Computed values

S2 Sn1 Zn1 [P$\bar{6}$m2, hexagonal] (under 1 GPa) was studied in rev-vdW-DF2 (remark: doubtful: the gap is so narrow that the bands may be inverted), where its direction-averaged hole mass m$_{h}$ (harmonic mean) equals 1.108 m_e. Within rigid-ion Morse (force field), Ba2 O6 Sn1 Zr1 [P4/mmm, tetragonal] is found to have an isotropic shear modulus μ (Hill approximation) of 97.83 GPa, a polycrystalline Young's modulus (Hill) of 245.3 GPa, a second-order elastic constant C$_{11}$ of 293.1 GPa, a second-order elastic constant C$_{12}$ of 112.7 GPa, a second-order elastic constant C$_{13}$ of 89.97 GPa and a second-order elastic constant C$_{33}$ of 324.4 GPa.